| formula | symmetry | system | experiment | method | result |
|---|---|---|---|---|---|
| Sr2MnBi2 | P-6m2 | - | - | r²SCAN | density 6.18 g/cc; E_compound − E_competing phases 162 meV atom⁻¹; cohesive energy Ec 2.95 eV/atom; density of states at the Fermi level 0.28 per eV per atom |
| KSn3As3 | Pnma | - | - | r2SCAN+rVV10 | net spin moment 0.00 μ_B/atom |
| KCoO2 | I-42d | - | - | HSE06 | HSE06 band gap 2.77 eV |
| ArCuF | P4/nmm | - | - | r2SCAN+D4 | enthalpy of formation -0.55 eV/atom |
| CaB2Se4 | Cccm | - | - | r2SCAN+rVV10 | net spin moment 0.00 μ_B/atom |
| CdTe (cadmium(II) telluride) | Fddd | - | CdTe (zincblende, F-43m): formation enthalpy -100 kJ/mol | GGA-PBE | enthalpy of formation -0.32 eV/atom |
| SrThB4C4 | P4/m | no spin | - | r²SCAN | incompressibility 171 GPa |
| Na2CdH4 | Fddd | element: H | - | r²SCAN | average H binding energy 0.21 eV/atom; relative volume increase over the lattice with all hydrogen extracted 10.5 %; energy above the convex hull of competing phases for the host emptied of all hydrogen 7 meV atom⁻¹; unsigned volumetric swelling due to its hydrogen content 10.5 %; average binding energy per H atom 0.21 eV |
| Cs3OI | P6_3/mmc | - | - | GGA-PBE | calculated bandgap 1.58 eV |
| orthorhombic lutetium manganite | - | - | - | r²SCAN | enthalpy of formation -2.99 eV/atom |
| CsBiCl6 | C2/c | - | - | GGA-PBE | density 3.25 g/cc; E_compound − E_competing phases 92 meV atom⁻¹; cohesive energy Ec 2.47 eV/atom |
| LaBi(BO3)2 | P2_1 | - | - | GGA-PBE | volume 13.0 Å3/atom |